DFT results

IrO₆Os₂ (space group P4₂/mnm, #136); PBEsol; theoretical density: 11.72 g/cc; density of states at the Fermi level: 0.54 per eV per atom
Bi₃Li (space group P4/mmm, #123); r2SCAN+rVV10; theoretical density: 9.20 g/cc; formation energy with respect to competing phases: 44 meV atom⁻¹; cohesion energy: 2.48 eV atom⁻¹; density of states at the Fermi level: 0.43 per eV per atom
AlGe₂Ta₅ (space group I4/mcm, #140); r2SCAN; theoretical density: 13.39 g/cc; formation energy with respect to competing phases: -28 meV atom⁻¹; cohesion energy: 6.80 eV atom⁻¹; density of states at the Fermi level: 0.18 per eV per atom
vanadium nitride (space group P6₃/mmc, #194); r2SCAN; theoretical density: 6.38 g/cc; formation energy with respect to competing phases: 101 meV atom⁻¹; cohesion energy: 5.98 eV atom⁻¹; density of states at the Fermi level: 0.31 per eV per atom [lab value: VN (fcc, Fm-3m): density = 6.18 g/cm³ (from lattice parameter); VN (rock-salt, Fm-3m): cohesive energy = 6.25 eV per atom]
Mg2Re2Te5 (space group R-3); r2SCAN; theoretical density: 5.45 g/cc; formation energy with respect to competing phases: 206 meV atom⁻¹; cohesion energy: 3.68 eV atom⁻¹
thallium bismuth selenide (space group P6₃/mmc, #194); r2SCAN+rVV10; theoretical density: 8.05 g/cc; formation energy with respect to competing phases: -45 meV atom⁻¹; cohesion energy: 3.08 eV atom⁻¹
AgIn₂La₃Te₈ (space group I4̄2d, #122); r2SCAN; theoretical density: 6.07 g/cc; formation energy with respect to competing phases: 65 meV atom⁻¹; cohesion energy: 3.82 eV atom⁻¹
K6Ni3Si46 (space group Pm-3), no spin; HSE06; theoretical density: 2.61 g/cc